With r2SCAN+rVV10, we obtain for tin dioxide (Pnma) a mass density of 6.51 g/cc, a formation energy ΔEcp relative to the most competing phases of 110 meV/atom and a cohesive energy per atom of 4.90 eV atom⁻¹. As measured, SnO2 (tetragonal, P42/mnm) has a cohesive energy of 4.7372 eV per atom (0 K). As measured, SnO2 (tetragonal, hexagonal or orthorhombic) has a density of 6.95 g/cm³.
With r²SCAN, we obtain for NpB6 (Pm-3m) a calculated VBM–CBM gap of 0.00 eV.
Calculations on TaNiTe (P21/m) with PBE yield a magnetic moment per atom of 0.00 μB/atom.
Calculations on Tl2AuCrF6 (Fm-3m) with r2SCAN+U yield a mass density of 7.82 g/cc and a formation energy ΔEcp relative to the most competing phases of 162 meV/atom.
Calculations on calcite-type chromium borate with r2SCANh yield a calculated VBM–CBM gap of 3.97 eV.
With r²SCAN, we obtain for potassium peroxide (Cmce) a reaction energy for O2 evolution of 2.44 eV per molecule and a first-step weight loss due to O2 release of 14.5 %.
With r²SCAN, we obtain for BeNi4As (P4/nmm) (remark: the magnetic order is undecided) a magnetic moment per atom of 0.00 μB/atom.
With r²SCAN, we obtain for Eu2S3O12 (C2) a mass density of 3.18 g/cc, a formation energy ΔEcp relative to the most competing phases of 43 meV/atom and a cohesive energy per atom of 4.85 eV atom⁻¹. In the lab, Eu2S3O12 (phase not stated) shows a density of 3.997 g/cm³ (296 K, sample not very pure, pycnometry).
Calculations on BeSiP2 (I-42d) with HSE06 yield an atomic volume of 16.6 A^3/atom.
Calculations on B2 nickel beryllide with the RPA on formation and cohesion (on PBEsol's orbitals) yield an ACFDT-RPA formation energy of -0.44 eV atom⁻¹.
Calculations on Na3Cu4O8 (P-1) with r²SCAN yield a mass density of 4.15 g/cc, a formation energy ΔEcp relative to the most competing phases of 53 meV/atom, a cohesive energy per atom of 3.75 eV atom⁻¹ and a D(EF) of 0.34 per eV per atom.
Calculations on Cu2La2O5 (Pbam) with r²SCAN yield a mass density of 7.21 g/cc and a cohesive energy per atom of 5.71 eV atom⁻¹.
With r2SCAN+rVV10, we obtain for ZrBe2C2 (P-3m1) an atomic volume of 9.4 A^3/atom.
With r2SCAN+U, we obtain for KFe2InO5 (C2/c) a maximum local magnetic moment of 3.70 Bohr magnetons, a μ_0M_s of 0.00 T and an E(lowest non-FM order) − E(FM) of -206 meV per magnetic atom.
Calculations on Cu2NaF6 (Imma) with r²SCAN yield a current spin polarization P (maximized over direction) of 0.0 %, a maximum altermagnetic spin splitting of 0.00 eV, a mean altermagnetic band splitting of 0.000 eV and an energy by which the lowest altermagnetic ordering is favored over its best non-AM competitor of -4.5 meV per magnetic atom.
Calculations on NbIrLiO6 (P42nm) with r²SCAN yield a maximum local magnetic moment of 0.98 Bohr magnetons, a μ_0M_s of 0.00 T and an E(lowest non-FM order) − E(FM) of -106.9 meV per magnetic atom.
With PBE, we obtain for RbNdZnTe3 (Cmcm) a formation enthalpy of -1.09 eV atom⁻¹.
Calculations on PdGeS (P213) with r2SCAN+rVV10 yield a bulk modulus B0 of 125 GPa.
Calculations on Nb2B3 (P4/mbm) with PBE yield a mass density of 6.05 g/cc, a formation energy ΔEcp relative to the most competing phases of 1160 meV/atom, a cohesive energy per atom of 6.17 eV atom⁻¹ and a D(EF) of 0.77 per eV per atom.
With r²SCAN, we obtain for InPd2Zr2 (P42/mnm) an atomic volume of 19.3 A^3/atom.
With r²SCAN, we obtain for Ti4CoS8 (C2/m) a calculated VBM–CBM gap of 0.00 eV.
With HSE06, we obtain for Bi2K3Br9 (P1) a calculated direct gap Eg^dir of 4.10 eV.
Calculations on RuPa2Si3 (P6/mmm) with r²SCAN yield a formation enthalpy of -0.69 eV atom⁻¹.
Calculations on Al2BeC2 (Pnma) with a learned potential, on a structure that the potential relaxed and DFT didn't yield an equilibrium volume V0 from ML force field relaxation only (no DFT relaxation) of 9.98 A^3/atom, a MLIP formation energy (MLIP-relaxed structure, no DFT relaxation) of -0.261 eV atom⁻¹ and a MLIP energy above competing phases (MLIP-relaxed structure, no DFT relaxation) of 37 meV/atom.